Compound  Theory  Remark  Work of separation of the interface [J m-2]
Σ25 (430)[001] symmetric tilt grain boundary in diamond-cubic Ge  HSE  not checked against measurements; may depend on the cell's size  1.76